## Rh7Co2 in P-31m
hybrid DFT (HSE06) results
remark: not the ground state
electronic DOS in a window of about ±0.4 eV centered on the Fermi energy: 0.710 states/eV per atom
spin polarization near the Fermi level: -18.62 %
largest atomic spin magnetic moment: 2.431 μB

## SrScAs in I4/mmm, Ba at the Sr position (Ba_Sr), 1 in every 10 substituted
r2SCAN+SOC results
electronic DOS in a window of about ±0.4 eV centered on the Fermi energy: 0.980 states/eV per atom

## SbAsP6 in Pm
rev-vdW-DF2 results
electronic DOS in a window of about ±0.4 eV centered on the Fermi energy: 0.214 states/eV per atom
ΔH_mix relative to AsP3 (R3m) and SbP3 (R3m): 4.863 meV atom⁻¹

## RhPd2Cu9 in P4/mmm, Pt at the Pd position (Pt_Pd), 1 in every 8 substituted
DFT (r2SCAN) results
electronic DOS in a window of about ±0.4 eV centered on the Fermi energy: 0.555 states/eV per atom

## La3W2N6 in I4/mmm, neutral B in an interstitial position (B_i), simulation box of 33 atoms
HISS results
electronic DOS in a window of about ±0.4 eV centered on the Fermi energy: 0.168 states/eV per atom

## Zr6C2O in Pnnm
DFT (r2SCAN) results
electronic DOS in a window of about ±0.4 eV centered on the Fermi energy: 0.694 states/eV per atom

## Ag7Al in Fm-3m
HSE12 results
remark: doubtful
electronic DOS in a window of about ±0.4 eV centered on the Fermi energy: 0.184 states/eV per atom

## Sc5TeSe5 in P-1, neutral vacant Se site (Vac_Se) (site 2 of 3), simulation box of 33 atoms
DFT-PBEsol results
electronic DOS in a window of about ±0.4 eV centered on the Fermi energy: 0.477 states/eV per atom

## V2Pd3Au3 in Fmmm
HSEsol results
electronic DOS in a window of about ±0.4 eV centered on the Fermi energy: 0.239 states/eV per atom
spin polarization near the Fermi level: 54.17 %
largest atomic spin magnetic moment: 2.509 μB

## WTlOBr4 in C2/m
BEEF-vdW results
electronic DOS in a window of about ±0.4 eV centered on the Fermi energy: 0.583 states/eV per atom

## Sr2In2Bi2As in C2/m, neutral vacant As site (Vac_As), simulation box of 28 atoms
DFT (r2SCAN) results
electronic DOS in a window of about ±0.4 eV centered on the Fermi energy: 0.360 states/eV per atom

## Ca4AuZn in P4/mmm, neutral vacant Au site (Vac_Au), simulation box of 24 atoms
hybrid DFT (HSE06) results
electronic DOS in a window of about ±0.4 eV centered on the Fermi energy: 0.667 states/eV per atom